First-principles data

At the DFT-PBEsol level, Be2Cd2HgTe5 (R3m, #160) shows a hole mass (harmonic mean over directions) of 0.218 m_e, a shear modulus (Hill average) of 18.63 GPa, a Young's modulus (Hill average) of 49.18 GPa, an elastic constant C11 of 65.68 GPa and an elastic constant C12 of 31.55 GPa.
At the DFT (LDA) level, HfS2Se2Te (P-1, #2) shows a volume of 23.6 Å³/atom.
At the DFT (LDA) level, La2SeF2Cl2 (R-3m) (+2.4% uniaxial strain along [1-100]) shows a calculated band gap of 2.46 eV.
According to PET-OMat-S (machine-learned potential), ordered K2NaP0.5As0.5 (P-6m2, #187) has a shear modulus (Hill average) of 9.90 GPa, a Young's modulus (Hill average) of 24.46 GPa, an elastic constant C11 of 32.31 GPa, an elastic constant C12 of 11.24 GPa, an elastic constant C13 of 7.69 GPa and an elastic constant C33 of 23.31 GPa.
According to hybrid DFT (HSE06), AlN2RuZr4 (P-6m2, #187) has a calculated band gap of 0.00 eV.
According to mBJ, ordered Mg0.5Zn0.5S0.625Se0.375 (P3m1, #156) has a calculated band gap of 3.11 eV.
At the r²SCAN+rVV10 level, Ba2MnO2Cl2 (I4/mmm) (remark: not the ground state) shows a lowest optical phonon at the zone centre (negative if imaginary) of 73.76 cm⁻¹.
At the DFT (LDA) level, Mo5Si4Ti (P4/mmm, #123) shows a density of states within about 0.2 eV of the Fermi level of 0.894 states/eV per atom.
According to DFT-PBEsol, SrPdO3 (C2/m) (+1% biaxial strain in the (010) plane) has a volume of 13.5 Å³/atom.
According to DFT (r2SCAN), ordered Mg0.25Zn0.75Se0.5S0.25Te0.25 (Pm, #6) has a formation energy of -0.94 eV/atom.
According to r²SCAN+D3(BJ), InGa3SbAs3 (Amm2) has a volume of 25.2 Å³/atom.
According to DFT (LDA), Al3AuNi4 (P4/mmm, #123) has a density of states within about 0.2 eV of the Fermi level of 0.446 states/eV per atom.
At the DFT-PBEsol level, MoRh2 (Immm, #71) shows a density of states within about 0.2 eV of the Fermi level of 1.070 states/eV per atom, a mean Fermi velocity of 3.871 10⁵ m/s, a shear modulus (Hill average) of 138.6 GPa, a Young's modulus (Hill average) of 359.8 GPa, a Poisson's ratio (Hill average) of 0.298 and a longitudinal speed of sound in a polycrystal of 6.362 km/s.
At the SCAN+rVV10 level, ZrPtSe2Te2 (P3m1) shows a formation energy of -0.86 eV/atom.
At the DFT (r2SCAN) level, ordered SnS0.2Te0.8 (R-3m, #166) shows a formation energy of -0.28 eV/atom.
At the hybrid DFT (HSE06) level, Mg3Zn3S2Se4 (Cm) (+1% uniaxial strain along [010]) shows a lattice constant a of 14.94 Å, a lattice constant b of 4.101 Å, a lattice constant c of 9.601 Å, a density of 3.798 g/cm³, a mean distance to the nearest neighbour of 2.433 Å and a shortest distance from Se to its first shell of neighbours of 2.454 Å.
According to DFT (r2SCAN), CuGaHf (P-6m2, #187) has a volume of 16.1 Å³/atom.
At the optB86b-vdW level, Al5Bi2PSb2 (Imm2, #44) shows a hole mass (harmonic mean over directions) of 0.114 m_e.
According to rVV10, HfSn3S3Se5 (P3m1) (+1.5% uniaxial strain along [11-20], other dimensions held) has a lowest optical phonon at the zone centre (negative if imaginary) of 14.01 cm⁻¹.
According to DFT (r2SCAN), ordered Sc2Hf0.5Ti0.5In3 (I4/mmm, #139) (+2.25% equibiaxial strain in (001), other strain components zero) has a spin polarisation near the Fermi level of 18.91 % and a largest spin moment on one atom of 1.008 μB.
According to DFT-PBEsol, HfNbTa (I4mm, #107) has a density of 13.27 g/cm³, a mean distance to the nearest neighbour of 2.827 Å, a lattice constant a of 3.341 Å, a lattice constant c of 10.14 Å and a mean distance from the Hf site to its 14 nearest neighbours of 3.125 Å.
According to hybrid DFT (HSE06), Fr2Cs3NaH6 (Cm) has a calculated band gap of 2.94 eV.
At the DFT-PBEsol level, AlBe4Ir (F-43m, #216) shows an elastic constant C44 of 169.0 GPa, a Poisson's ratio (Hill average) of 0.148, a longitudinal speed of sound in a polycrystal of 7.492 km/s, a transverse speed of sound in a polycrystal of 4.816 km/s and an elastic Debye temperature of 746.8 K.
According to DFT-PBEsol, ordered HgSe0.2Te0.8 (Imm2, #44) has a calculated band gap of 0.00 eV.